Calculated properties

Within SevenNet-l3i5 (machine-learned potential), In$_3$SnGe$_2$Sb$_3$ (R3) is found to have a formation enthalpy of 0.1 eV atom⁻¹. CsAuS$_3$ (C2/c) was studied in PET-OMat-S (machine-learned potential), where its formation enthalpy equals -0.5 eV atom⁻¹. GeSb$_2$STe$_3$ (R3m) was studied in r2SCAN+rVV10, where its formation enthalpy equals -0.2 eV atom⁻¹. La$_3$In$_2$ (Immm) was studied in r2SCAN+SOC, where its formation enthalpy equals -0.6 eV atom⁻¹. Ag₂ZnGeS₃Te (Cm) was studied in hybrid DFT (HSE06), where its formation enthalpy equals -0.4 eV atom⁻¹. Within r2SCAN+SOC, Y2ScGaN (P4/mmm) is found to have a formation enthalpy of -1.2 eV atom⁻¹. RbMgZnBO3Br2 (R3) was studied in hybrid DFT (HSE06), where its formation enthalpy equals -2.2 eV atom⁻¹. CoNi7 (Fm-3m) was studied in RPA@PBEsol (remark: doubtful: it includes the strain energy of another functional's geometry), where its formation enthalpy equals 0.0 eV atom⁻¹. Within vdW-DF-cx, ZnGeO$_3$ (C2/c) (remark: doubtful: it includes the strain energy of another functional's geometry) is found to have a formation enthalpy of -1.6 eV atom⁻¹. In2B3AsBi4 (R3m) was studied in vdW-DF-cx (remark: doubtful: it includes the strain energy of another functional's geometry), where its formation enthalpy equals 0.5 eV atom⁻¹. Within DFT (r2SCAN), ordered WGe$_{0.5}$Si$_{1.5}$ (Cm) is found to have a formation enthalpy of -0.2 eV atom⁻¹. As measured, SrCl2 (Fm-3m) has a formation enthalpy of -828.9 kJ/mol (cubic, 298 K). Within PET-OMat-S (machine-learned potential), fluorite-type SrCl$_2$ (Fm$\bar{3}$m) is found to have a formation enthalpy of -2.7 eV atom⁻¹. Within PET-OMat-S (machine-learned potential), Hf$_3$Sb (Pm$\bar{3}$m) is found to have a formation enthalpy of -0.2 eV atom⁻¹. Zn$_2$PBr (P$\bar{4}$m2) was studied in DFT (r2SCAN), where its formation enthalpy equals -0.6 eV atom⁻¹. Within PET-OMat-S (machine-learned potential), MgAgZn2 (I-4m2) is found to have a formation enthalpy of -0.1 eV atom⁻¹. Within RPA@r2SCAN, MgIn$_2$SnN$_4$ (I$\bar{4}$2m) is found to have a formation enthalpy of -0.2 eV atom⁻¹. BaCuSb (P$\bar{6}$m2) was studied in DFT (PBEsol), where its formation enthalpy equals -0.7 eV atom⁻¹. Within PET-MAD-S 1.6 (machine-learned potential), NaBe4As3 (R-3m) is found to have a formation enthalpy of -0.3 eV atom⁻¹. Within hybrid DFT (HSE06), Zn₂Y₂Cu₂As₃P (Cm) is found to have a formation enthalpy of -0.9 eV atom⁻¹. Ba2SCl2 (P-3m1) was studied in optB88-vdW, where its formation enthalpy equals -2.6 eV atom⁻¹. Within PET-OMat-S (machine-learned potential), ordered GdNiGe$_{0.5}$Si$_{0.5}$ (P$\bar{6}$m2) is found to have a formation enthalpy of -0.7 eV atom⁻¹. KTlS3 (Cmc21) was studied in PET-OMAD-S (machine-learned potential), where its formation enthalpy equals -0.5 eV atom⁻¹. SrMgNiGa (R3m) was studied in DFT (r2SCAN), where its formation enthalpy equals -0.2 eV atom⁻¹. Within WC, RbKPb$_2$S$_3$ (Cm) is found to have a formation enthalpy of -0.8 eV atom⁻¹. CaIr$_3$B (Pm$\bar{3}$m) was studied in DFT (r2SCAN), where its formation enthalpy equals -0.4 eV atom⁻¹. In3Ga3Sb2P4 (Cm) was studied in hybrid DFT (HSE06), where its formation enthalpy equals -0.3 eV atom⁻¹. TaMo4N5 (Amm2) was studied in DFT (PBEsol), where its formation enthalpy equals -0.7 eV atom⁻¹. Lu$_2$O$_2$S (P6$_3$/mmc) was studied in DFT (r2SCAN), where its formation enthalpy equals -3.5 eV atom⁻¹. Within DFT-LDA, NbNi$_2$ (P6/mmm) is found to have a formation enthalpy of -0.2 eV atom⁻¹. Cd2Zn5Te7 (R3m) was studied in vdW-DF (remark: doubtful: it includes the strain energy of another functional's geometry), where its formation enthalpy equals -0.4 eV atom⁻¹. Within r2SCAN+D3(BJ), Mg5OTe4 (I-4m2) is found to have a formation enthalpy of -1.3 eV atom⁻¹. Within DFT (PBEsol), Ti$_6$Nb$_3$NiPd$_2$ (Cmmm) (remark: doubtful: it relaxed to a cell whose proportions differ from the given one's by over 8%) is found to have a formation enthalpy of -0.3 eV atom⁻¹.